r2SCAN+rVV10 predicts that ferroelectric t-BaTiO3(001) (P4mm) between (001)-oriented platinum plates with no voltage across them (17 cation planes, terminated by BaO, fcc Pt lattice-matched to the film, abrupt interfaces, single-domain polarization, all outermost cations at the top interface substituted by Pb, P pointing to the top interface, planes counted up from the bottom (tail) side) (remark: not checked against measurements) has a DOS(EF) of cation plane 13 of 1.9e-05 per eV per cation, a DOS(EF) of cation plane 14 of 0.0013 per eV per cation, a DOS(EF) of cation plane 15 of 0.0015 per eV per cation, a DOS(EF) of cation plane 16 of 0.028 per eV per cation and a DOS(EF) of cation plane 17 of 0.11 per eV per cation.